Simulation summary

Formula; Space group; Case; Method; Remark; Result; experiment
rhombohedral LiVF₃; #148; ε_biax = -0.5% in the (0001) plane; WC; doubtful; me* 4.87 m_0; -
orthorhombic PbPd₂O₃; #65; -; r²SCAN; -; mean atomic volume 14.8 Å3/atom; -
Bi₃Sb₃SeS₂Te₆; -; two-dimensional structure, ε_biax = +0.8% in plane; LDA; -; "average nearest-neighbor distance ⟨dNN⟩ 2.911 Å; vertical distance between the top and bottom atoms 7.232 Å; distance from antimony to the closest atom in its first coordination shell 2.966 Å; longest center-to-vertex distance in the Sb coordination polyhedron 3.127 Å"; -
monoclinic Rh₁₁PdNi₂B₆; #8; -; PBE; -; mean atomic volume 11.5 Å3/atom; -
beta-Sn; -; ε_biax = +2% in the (001) plane; PBEsol; -; lowest zone-center optical phonon frequency (negative if imaginary) 36.64 cm-1; -
cubic Sr₂HfGeO₆; #225; -; PBEsol; -; me* 0.37 m_0; -
CdCl2; Pnnm; -; PBEsol; -; formation energy -1.09 eV atom⁻¹; CdCl2 (C19, R-3m): formation enthalpy = -389 kJ/mol (298 K)
trigonal Pd₄Au₃Ag₂Sn₃; #164; ε_biax = +1.2% in the (11-20) plane; r²SCAN; -; "DOS near EF (about ±0.4 eV) 0.380 states/eV per atom; energy difference ΔE with respect to the unstrained lattice 1.751 meV/atom; ⟨σ∥⟩ (tension positive) 1.318 GPa"; -
simple cubic Sb; -; -; PBE+D3; -; calculated E_gap 0.00 eV; Sb (amorphous): band gap = 0.1 eV
InY2AlN4; P-4m2; -; HSEsol; -; calculated minimum direct band gap 1.826 eV; -
rhombohedral MgSiN₂; #160; -; PBE+D3(BJ); -; mean atomic volume 10.8 Å3/atom; -
Ba3HfSn2O9; P-3m1; -; SevenNet-l3i5 (machine-learned potential); -; lowest zone-center optical phonon frequency (negative if imaginary) 92.57 cm-1; -